| Crystal | Space group | Case | Theory | Remark | Result |
|---|---|---|---|---|---|
| hexagonal AsAuP2Ti4 | P-6m2 | - | MACE-MPA-0 (machine-learned potential) | - | lowest Γ-point phonon frequency excluding acoustic modes (imaginary reported as negative) 82.53 cm-1 |
| orthorhombic Au2BGaSe4 | Ama2 | fixed Ag2GaBSe4 cell | GGA-PBEsol | - | ⟨dNN⟩ 2.240 Å; mean distance d_avg of the 4 nearest atoms from the Au site 2.576 Å |
| triclinic C6H5FN2 | P-1 | at 4.5 GPa | rVV10 | doubtful: this method may have relaxed the cell to another structure than the given one | hole effective mass mh* harmonically averaged over directions 3.400 m_e |
| tetragonal O2Sr | I4/mmm | at 12 GPa | DFT-LDA | - | electron band mass 0.53 m_e |
| CO2 phase I | - | at 2 GPa | r2SCAN+D3(BJ) | - | electron band mass 0.73 m_e |
| tetragonal PdY3Zn2 | P4/mmm | - | r2SCAN meta-GGA | - | mean atomic volume 22 Å^3/atom |
| tetragonal Ga2HfHg | P4/mmm | - | MACE-MPA-0 (machine-learned potential) | - | mean atomic volume 18 Å^3/atom |
| tetragonal CsNbO4Rb2 | I-42m | shear strain of +3% between the [001] and [100] directions | evGW0@r2SCAN | - | calculated band gap Eg 5.5 eV |
| UCu2Sn2 | P4/nmm | - | PBEsol+SOC | - | total magnetic moment per atom 0.4 μB per atom |
| tetragonal NbO5V | P4/nmm | ε_[100] = +0.75%, uniaxial | rev-vdW-DF2 | doubtful | electron band mass 1.50 m_e |
| CaYCu2Sn2 | P-3m1 | - | r2SCAN meta-GGA | - | mean atomic volume 22 Å^3/atom |
| IrNiFe2Ag3 | Cm | - | SevenNet-l3i5 (machine-learned potential) | - | mean atomic volume 15 Å^3/atom |
| hexagonal AlFe6Ge | P-6m2 | without spin polarization | GGA-PBEsol | - | calculated band gap Eg 0.0 eV |
| trigonal Co2Fe7 | P-3m1 | biaxially strained by +1.5% in the (0001) plane, cell otherwise fixed | r2SCAN meta-GGA | - | total magnetic moment per atom 2.4 μB per atom |
| orthorhombic Cd2MgTe4Zn | Pmm2 | - | GGA-PBEsol | - | transverse acoustic velocity vT in polycrystalline form 1.698 km/s; elastic Debye temperature θD 178.2 K |
| tetragonal As3BiGaIn3 | P4/mmm | - | PET-OMAD-S (machine-learned potential) | - | heat of formation 0.1 eV/atom |